Calculated properties

Calculations on the gas-phase ion-pair formation e⁻ + Ru(NMe2)2 → Ru(NMe2)⁺ + NMe2⁻ + e⁻ with B2GP-PLYP-D3(BJ)//ωB97X-D3(BJ) (remark: not checked against measurements; a ground state's spin is unsure) yield a thermodynamic threshold (T = 0 K) of 9.34 eV.
With r2SCAN+rVV10, we obtain for monoclinic P21/c HfO2 co-doped with Al (6.25%) and Nb (6.25%) on the cation sublattice (relaxed lattice parameters and positions (zero stress), one Hf28Al2Nb2O64 SQS, no configurational averaging) a volumetric mass density of 9.611 g/cm³ and an effective polar optical phonon frequency of 341 cm-1.